DFT results

Task: estimate the DFT-HSE06 result for P on O's site in monoclinic HfO2 (P21/c) (on the O site with 3 Hf neighbours at a mean 2.08 Å, net spin 1 μB at charge 0 and 0 μB at charge -1) (remark: one charge is never the lowest (negative U); the host also self-traps holes; such values missed their lab check).
Answer: emission width at 0 K (hole capture at charge -1) 0.50 eV

Task: estimate the DFT-HSE06 result for a vacancy of N in β-Si3N4 (P63/m) (on the N site with 3 Si neighbours at a mean 1.74 Å, net spin 0 μB at charge -1 and 1 μB at charge -2, in a metastable form at charge -2) (remark: such values missed their lab check).
Answer: emission width at 0 K (hole capture at charge -2) 0.61 eV